DFT results

crystal, space group, case, theory, remark, result
BaNi2PAs, P4mm, spins alternating (110) planes, rVV10, doubtful: it includes the strain energy of another functional's geometry, E − E(FM start) 9.09 meV per Ni atom
InAl2As2Sb, Imm2, +0.8% uniaxial strain along [010], DFT (PBEsol), -, theoretical energy gap 0.55 eV
BaPbHfZrO6, Pmmm, +2% uniaxial strain along [010], r2SCAN meta-GGA, -, average volume per atom 14.6 A^3/atom
Ca3Ga2O5Cl2, I4/mmm, -, SevenNet-0+D3(BJ) (machine-learned potential), -, softest optical mode frequency at q = 0 (negative if unstable) -92.80 cm-1
NiFe4, "R-3m, No. 166", -, MACE-MPA-0 (machine-learned potential), -, average volume per atom 11.8 A^3/atom
NbScCa2O6, "P4/mmm, No. 123", -, rSCAN, -, theoretical energy gap 1.67 eV
Ru2SrBaO6, "Imm2, No. 44", +1.5% [010] uniaxial strain, DFT (PBEsol), -, magnetic moment 0.33 μB/atom
Ir8Ge3Si, "Pmm2, No. 25", -, DFT-LDA, -, theoretical energy gap 0.00 eV